First-principles data

* ordered Al0.5In0.5 (space group Fdd2): DFT (PBEsol) volumetric mass density 5.520 g cm⁻³, avg. NN distance r_NN 2.882 Å, a-axis length 10.49 Å, cell parameter along the b axis 10.60 Å, c 6.136 Å
* intermetallic Co6Sn5Al (space group Cmmm), spins ferromagnetic: DFT (r2SCAN) theoretical bandgap 0.0 eV
* intermetallic HfTa2W8 (space group C2/m): r2SCAN+SOC (remark: doubtful: it includes the strain energy of another functional's geometry) E_form 0.0 eV per atom
* hafnium indium carbide Hf2In2C (space group R-3m): DFT (r2SCAN) mean atomic volume 19 Å^3/atom
* FeCoNi6 (space group Cmcm), +1% biaxial strain in the (010) plane: DFT (PBEsol) mean atomic volume 11 Å^3/atom
* ZrTa2W8 (space group C2/m): DFT (PBEsol) N(E) within ~0.4 eV of E_F 0.512 states/eV per atom, Voigt–Reuss–Hill shear modulus 111.5 GPa, Young's modulus (Voigt–Reuss–Hill average) 294.0 GPa, polycrystalline Poisson's ratio ν (Hill average) 0.319, polycrystalline longitudinal elastic wave velocity v_l 4.855 km s⁻¹, transverse sound velocity v_t of the polycrystalline aggregate 2.506 km s⁻¹
* ordered ZnSe0.125Te0.875 (space group Pmm2), +2.4% shear strain between [100] and [001]: TPSSh theoretical bandgap 1.7 eV
* Sc4Ac2O8IBr (space group I4/mmm): DFT (PBEsol) directionally averaged hole effective mass (harmonic mean) 1.431 m₀
* SeOH2 (space group Pca2_1), at 4.5 GPa: rev-vdW-DF2 mean atomic volume 10 Å^3/atom
* magnesium zinc telluride Mg2ZnTe3 (space group Immm): AM05 (remark: doubtful: it includes the strain energy of another functional's geometry) E_form -0.5 eV per atom
* C12H12N2Se2 (space group P-1), at 3 GPa: rVV10 (remark: doubtful) directionally averaged hole effective mass (harmonic mean) 1.452 m₀
* Ba3GeAlSn2 (space group Imm2): r2SCAN+D3(BJ)-ATM+SOC mean atomic volume 35 Å^3/atom
* InSiTe3 (space group P-31m), +1% biaxial strain in the (0001) plane: HSE06+D3 a-axis length 7.120 Å, c 7.253 Å, volumetric mass density 5.483 g cm⁻³, avg. NN distance r_NN 2.569 Å, shortest Te nearest-neighbour distance 2.509 Å, longest Te bond length in the first coordination shell 2.509 Å
* intermetallic Co2Pt3Cu2 (space group R3m): EAM (force field) incompressibility 184 GPa
* BaSeCl (space group C2/m): SevenNet-l3i5 (machine-learned potential) incompressibility 24 GPa
* Mn2LaGeSi (space group I4mm), +1.5% biaxial strain in the (001) plane, other dimensions held: AM05 N(E) within ~0.2 eV of E_F 0.660 states/eV per atom, degree of spin polarisation around E_F -19.55 %, largest on-site spin moment 1.875 μB
* Y2NiPdAs2 (space group Pmc21), +0.8% uniaxial strain along [010]: DFT (r2SCAN) a-axis length 4.135 Å, cell parameter along the b axis 7.293 Å, c 7.621 Å, volumetric mass density 7.120 g cm⁻³, avg. NN distance r_NN 2.581 Å, shortest Ni nearest-neighbour distance 2.333 Å
* IrLaSbO6 (space group P312): MACE-MPA-0 (machine-learned potential) Voigt–Reuss–Hill shear modulus 43.17 GPa, Young's modulus (Voigt–Reuss–Hill average) 116.6 GPa, C11 206.5 GPa, C12 115.7 GPa, C13 99.07 GPa, C33 150.8 GPa
* Nb3W (space group Immm), on the lattice of V3W: DFT (r2SCAN) avg. NN distance r_NN 2.618 Å, average nearest-neighbor distance at the 8-coordinate Nb site 2.627 Å
* intermetallic Co2Pt (space group P-3m1), +1% biaxial strain in the (0001) plane: MEAM (force field) mean atomic volume 13 Å^3/atom
* intermetallic Ti3VMo4Pd4 (space group P-1): HSE12s (remark: doubtful: it includes the strain energy of another functional's geometry) total-energy difference E − E(ordered I4mm) -3.896 meV per atom
* intermetallic TiRhPtCu (space group Pmmm), at 1.5 GPa: HISS theoretical bandgap 0.0 eV
* ordered PtS1.6Se0.4 (space group P-3m1), at 1.5 GPa: SevenNet-0+D3(BJ) (machine-learned potential) mean atomic volume 18 Å^3/atom
* Ag2MgSiOSe3 (space group Cm): hybrid DFT (HSE06) theoretical bandgap 1.0 eV